Computed values

At the LDA level, a B33 NiZr(001) slab [Cmcm] (10.2 Å film) (remark: doubtful: it includes the strain energy of another functional's geometry) shows a γ_surf of 2.20 J m⁻².
According to LDA, an AlAs2In2Sb(010) slab [Imm2] (8.7 Å film) (remark: doubtful: it includes the strain energy of another functional's geometry) has a γ_surf of 0.66 J m⁻².
According to r2SCAN, an AsIn3P2(100) slab [I4/mmm] (7.8 Å film) has a γ_surf of 0.59 J m⁻².
At the PBE+U level, an O2V(010) slab [Pnma] (5.7 Å film) (remark: doubtful: it includes the strain energy of another functional's geometry) shows a γ_surf of 0.36 J m⁻².